We ran HSE06 on Ta4Ir (I4/m, #87) and found that its density of states within about 0.2 eV of the Fermi level is 0.439 states/eV per atom, its shear modulus (Hill average) is 85.43 GPa, its Young's modulus (Hill average) is 229.4 GPa, its elastic constant C11 is 355.6 GPa, its elastic constant C12 is 192.5 GPa and its elastic constant C13 is 186.5 GPa.
We ran BEEF-vdW on MgLa2FeSe6 (R-3, #148) and found that its density of states within about 0.2 eV of the Fermi level is 0.637 states/eV per atom, its spin polarisation near the Fermi level is -58.38 % and its largest spin moment on one atom is 1.296 μB.